Simulation summary

AlRhZn2 in Fm-3m by r2SCAN → mean atomic volume 14 Å³/atom